{"compound": "Sc2Pt3Al", "space_group": "R-3m", "method": "r2SCAN", "interband ε2 (3 eV)": 16, "interband ε2 (5 eV)": 6.3}